Simulation summary

the reaction MoCl4(g) + 4 SiH3N(CH3)2(g) → MoSi2(s) + 4 CH3NCH2(g) + 2 SiCl2(g) + 8 H2(g) by RPBE//rev-vdW-DF2 (remark: this method missed its lab check, putting depositions too far uphill) -> ZPE-uncorrected reaction energy (electronic energies only) 3.88 eV, ΔG_rxn (200 °C, each gas at 1 bar) -2.43 eV, ΔG_rxn (300 °C, each gas at 1 bar) -3.53 eV, ΔG_rxn (400 °C, each gas at 1 bar) -4.65 eV
amorphous In-Ga-Zn-O (In:Ga:Zn = 10:1:1), O atom (bonded to 4 In; 3.78 Å from the defect) at two interstitial H from a split H2 (charge 0; as one H on metal and a hydroxyl; the metals nearest to either H are In at 1.9 Å, In at 2.0 Å, In at 2.5 Å, In at 2.6 Å and In at 2.7 Å) by r2SCAN (remark: such values missed their lab check; a learned potential made the glass) -> ¹⁷O NMR quadrupolar coupling parameter C_Q 2.54 MHz, quadrupolar asymmetry 0.24
first transition state for cleavage of the Ga–As bond in the GaAs cluster model GaCl2(H2O)-AsH2 by OH⁻ in aqueous solution, 3 further explicit waters, etchant at 1 mol/L, hydrolysis; at this point: Ga-O forms and Ga-As breaks by ωB97M-V/SMD//B3LYP-D4 -> WBI of the Ga–As bond to the leaving group 0.26, intrinsic atomic orbital (IAO) charge on the Ga center 0.97 e, leaving-arsenic IAO charge -0.58 e, forming-bond Ga–O Wiberg index 0.45
baddeleyite-type HfO2, nearest-neighbor V(Hf)–V(O) pair, O sublattice position coordinated by 3 Hf atoms, mean separation 2.08 Å, total spin magnetization 0 μB (charge state 0), 1 μB (charge state -1), metastable state of the 0 defect by r2SCAN (remark: one charge is never the lowest (negative U); from an extrapolated curve; such values missed their lab check) -> lattice relaxation energy in charge state 0, starting from the relaxed structure of charge state -1 2.60 eV, lattice relaxation energy in charge state -1, starting from the relaxed structure of charge state 0 4.35 eV
SiH2I2* ⟶ SiHI2* + H* on a 6.3 nm⁻² I-precovered, Si-terminated PtSi(011) surface (b < a < c), A = 1.58 nm² by harmonic transition-state theory on rev-vdW-DF2 (remark: this method missed its lab check on clean surfaces' barriers; the surface itself rearranges) -> log10 kf(200 °C) in s⁻¹ -6.6, log10 kf(300 °C) in s⁻¹ -3.2, log10 kf(400 °C) in s⁻¹ -0.9, log10 of the reverse rate constant in s⁻¹ at 300 °C, per site at unit coverages 3.3
CHCHCCH(O)CH2CH2CC* + O* → CHCHCCH(O)CH2CHCC* + OH* step on the (100) surface of Rh by harmonic transition-state theory on rev-vdW-DF2 (remark: this method missed its lab check on barriers) -> lg(kf/s⁻¹) at 200 °C, site-normalised, unit coverages 1.1, lg(kf/s⁻¹) at 300 °C, site-normalised, unit coverages 3.1, lg(kf/s⁻¹) at 400 °C, site-normalised, unit coverages 4.6, log10 of the reverse rate constant in s⁻¹ at 300 °C, per site at unit coverages 8.2
a free-standing (100) film of 6 cation layers cut from polar orthorhombic (Pca21) Hf0.5Zr0.5O2, polar axis c, Hf and Zr in alternate planes, 1×2 cell, bare, doped with 1 Ba for Hf and 1 O vacancy per 51 Å² cell, dopants in the second cation layer at the face with the lower vacuum level before doping by one-shot HSE06 on r2SCAN+rVV10 orbitals and geometries (remark: not checked against measurements; includes a lasting rearrangement of the host) -> solution energy per barium atom from rock-salt BaO, releasing monoclinic HfO2 0.721 eV per Ba
a bilayer of SnSSe (Se-Sn-S from the bottom) on GaSe in AbbA BcA stacking, sites lettered from the bottom, anions in capitals, strained to a common lattice by HSE06 on r2SCAN+rVV10 geometries (remark: not checked against measurements) -> calculated energy band gap 1.37 eV
amorphous ZrO2 on an amorphous Al2O3 substrate, Al atom (bonded to 4 O at 1.72 to 1.77 Å; 2.0 Å from the defect's centre; 1.1 Å into the amorphous Al2O3 from the interface) at an O vacancy (charge +2; 0.5 Å into the amorphous Al2O3 from the interface) in a stack by PBEsol ΔSCF on HSE06 geometries (remark: atoms' shifts narrowly missed their lab check; one small model of the interface; includes a wider rearrangement of the stack; the frozen core made Al's shifts 12% off in test molecules) -> core-level shift (CLS) of Al 2p from its mean binding energy inside the pristine (defect-free) amorphous Al2O3 -0.04 eV, initial-state term of the Al 2p XPS chemical shift, measured from the mean peak position within the amorphous Al2O3 layer of the model without the defect 0.22 eV, Al 2p final-state shift, referenced to the mean peak position in the interior of the pristine amorphous Al2O3 -0.26 eV
clean Pt(111), ordered monolayer of the phosphonic acid C12H27O3P (R-PO(OH)2 → RPO3H* + ½ H2, R = dodecyl), molecules packed at 4.28 per nm², 2 to a cell by BEEF-vdW on rev-vdW-DF2 geometries (remark: this kind of calculation missed its lab check; such changes were mostly too negative) -> WF shift vs. uncoated substrate -1.98 eV
α-quartz GeO2, nearest-neighbor V(Ge)–V(O) pair, charge +1, spin 1/2, about C1 symmetry, nucleus: Ge with 4 O at 1.74 to 1.75 Å, 4.42 Å from the atom with the most spin by DD-PBE0 on HSE06 geometries (remark: the isotropic part lacks core polarization) -> isotropic ⁷³Ge hyperfine constant 0.83 MHz, anisotropic ⁷³Ge hyperfine coupling constant b (A∥ = a + 2b) -0.02 MHz
Ir_Ru defect 0.3 Å below the Ru(10-11) surface by rev-vdW-DF2 -> Ir z-coordinate relative to the top atoms of the clean slab (positive towards vacuum) -0.28 Å, off-site displacement of Ir 0.02 Å, d_min(Ir–Ru) 2.63 Å, Bader charge of the iridium atom -0.38 e, largest atomic displacement in the host lattice 0.02 Å
clean Si(100)-p(2×2) buckled-dimer surface after addition of 3.4 Br atoms per nm², recoil ejection of Br from the surface, outward normal impulse on an outermost bromine atom bound to 1 surface silicon atom, 1.18 nm² simulation cell at 0 K by RPBE on r2SCAN geometries (remark: the same calculation in r2SCAN missed its lab check on differences between elements' cohesive energies) -> E_removal (neutral Br to infinite separation, unrelaxed) 3.25 eV
Si₂Ge≡Ge• centre near the SiO2/relaxed Si0.25Ge0.75(001) interface, 1.4 Å into the Si0.25Ge0.75 from interface 1, total charge 0, reaction: Ge• + HF → Ge-F + H by RPBE (remark: one path at one site in one model; not checked against measurements) -> reaction energy at infinite separation of reactants and products 1.67 eV
MgH(NiPr2) → Mg(NiPr2) + H (gas phase) by PBE0-D3(BJ)//ωB97X-D3(BJ) (remark: not checked against measurements) -> 0 K bond dissociation energy 2.85 eV
an O vacancy in a stack of amorphous Al2O3 between TiN(001) electrodes, 3.5 Å from the electrode's outer plane at interface 2, in the amorphous Al2O3, at a site bonded to 3 Al, 8.6×10¹³ per cm² by HSE06 (remark: one site in one model; not checked against measurements) -> scavenging energy to move this site's O into the electrode (negative if favourable), on an inner site of the electrode's N, which is pushed towards the interface or into it 5.85 eV
2H-MoS2 [P63/mmc], Ta on Mo's site next to interstitial H, 2H polytype, at the measured lattice, charge 0, C2v symmetry, local vibrational mode: the 2nd highest of 4 by RPBE -> wave number within the harmonic approximation 1522 cm⁻¹
zircon-type ZrSiO4, N(O), charge +2, spin 1/2, about C1 symmetry, nucleus: Zr with 8 O at 2.04 to 2.53 Å, 3.43 Å from the atom with the most spin by r2SCAN on HSE06 geometries (remark: a lower, rearranged state exists; the isotropic part is numerically unsure by about 3 MHz; the isotropic part lacks core polarization; in a test radical the isotropic part was over 25% off the all-electron value) -> a_iso(⁹¹Zr) -3.40 MHz
(EtCp)2Ru/W(110), bare surface, molecular adsorption, coverage 0.88 nm⁻² by r2SCAN+rVV10 (remark: partly dissociated, with a bond stretched by over 18%) -> largest Ru-C bond length change, adsorbed minus free molecule 2.464 Å, maximum change in C–C bond length upon adsorption 0.128 Å, largest C-H bond length change, adsorbed minus free molecule 0.033 Å
NH2/H-terminated GaN(10-10) (one NH2 on each surface Ga, one H on each surface N), band of the rock of CH3 bonded to Si (mixed with the antisymmetric Si-C stretch of CH3 bonded to Si; the 2nd highest in wavenumber of 3 such; 2 modes per cell) at the reacting site after the step N-H* + SiMe3(NMe2) → N-SiMe3* + HNMe2, simulation cell of 1.0 nm² by r2SCAN+rVV10 (remark: the product may have lower forms) -> intensity-weighted ⟨ν̃_harm⟩ 752 cm⁻¹, harmonic frequency of the deuterated isotopologue (D replacing H) 612 cm⁻¹
near-interface V_O–F complex for SiO2 on strain-relaxed Si0.5Ge0.5(001), in the amorphous SiO2, 0.0 Å away from interface 1 by r2SCAN (remark: one site in one model; its depth differs with its charge; not checked against measurements) -> energy gained by moving F from an interstitial site 8.8 Å into Si0.5Ge0.5 to the bound site, EF at the gap centre of Si0.5Ge0.5 1.01 eV, fluorine binding energy (> 0 if bound) relative to the interstitial 8.8 Å within Si0.5Ge0.5, EF at the CBM of Si0.5Ge0.5 1.00 eV
the aqueous cleavage of the Si-Si bond of SiH2(NH2)-SiH3 (a cluster model of silicon-rich nitride) by F⁻, 3 further explicit waters, etchant at 1 mol/L, associative path by r2SCAN-D4/SMD//B3LYP-D4 (remark: this method missed its lab check; the change with temperature is unreliable) -> common logarithm of the transition-state theory (TST) rate per bond per second in 1 molar etchant at 80 °C 2.1
4H-SiC, nearest-neighbor As(Si)–Sc(Si) pair, Si_h–Si_k site pair, M(q = +1) = 1 μ_B, M(q = 0) = 0 μ_B by HSE06 -> generalised configuration coordinate offset ΔQ between the +1 and 0 charge states 1.08 amu^½ Å, maximum atomic displacement between charge states +1 and 0 0.13 Å
pristine β-Si3N4(0001), C atom (in C10H29N5Ta; bonded to 3 H and N; C-N 1.46 Å; one of 7 alike) of reacted Ta(NMe2)5 (split into C8H23N4Ta (on N and Si), H (on N) and C2H6N (on Si)), coverage 0.67 × 10¹⁴ cm⁻² by r2SCAN ΔSCF on r2SCAN+rVV10 geometries (remark: its lab check passed, but had no case like this; the surface is metastable, as it has a lower form; other products may be lower) -> C 1s core-level binding energy (CLBE, from the surface's pre-adsorption vacuum level, aligned to one measured peak) 291.52 eV